DFT results

pristine Cu(111), Cl atom (bonded to 3 Cu of the surface; one of 2 alike) of reacted InCl3 (split into ClIn (on Cu) and 2 × Cl (on Cu)), adsorbed at an areal density of 1.14/nm²; r2SCAN+rVV10 (remark: other products may be lower); minimum adsorbate–substrate bond length d(Cl–Cu) 2.35 angstrom; longest Cl–Cu bond length to the surface 2.38 angstrom; z coordinate relative to the highest non-hydrogen atom of the slab without adsorbate 1.9 angstrom